First-principles data

formula, symmetry, functional, enthalpy of formation [eV per atom]
monoclinic Cu2NCl, "C2, #5", DFT-PBEsol, 0.26